Compound  Symmetry  Case  Method  Remark  Mean transverse strain [%]
trigonal Co2NiCu2  P3m1, No. 156  -1.5% uniaxial deformation along [0001]  PBEsol  -  0.361
trigonal CdMn3Te4  P-3m1, No. 164  +3% uniaxial deformation along [11-20]  PBE  not the ground state  -1.086
trigonal ordered W0.25Mo0.75Se0.5Te1.5  P3m1, No. 156  -1.5% uniaxial deformation along [0001]  rVV10  -  0.148
trigonal Cd6S3SeTe2  P3m1, No. 156  +1.5% uniaxial deformation along [11-20]  PBEsol  -  -0.564
trigonal Nb2CN  P3m1, No. 156  +1.2% uniaxial deformation along [1-100]  PBEsol  -  -0.527
tetragonal Ba3TaTi2O9  P4/mmm, No. 123  -1% uniaxial deformation along [110]  PBE  -  0.270
rhombohedral RhCo4  R-3m, No. 166  +0.5% uniaxial deformation along [0001]  PBEsol  -  -0.109
trigonal MgAl2CGe  P3m1, No. 156  -2.4% uniaxial deformation along [0001]  r2SCAN  -  0.464
trigonal ordered W0.5Mo0.5S0.5Se1.5  P3m1, No. 156  -1.6% uniaxial deformation along [11-20]  PBE+D3(BJ)  -  0.275
PbGeSi14  P-42m  +1.6% uniaxial strain along [001]  PBE  -  -0.432
CoNiO4  R-3m  -4.5% uniaxial strain along [11-20]  PBE+D3(BJ)  -  1.265
tetragonal TiCo2Al  P4/mmm, No. 123  -4.5% uniaxial deformation along [001]  PBEsol  -  1.452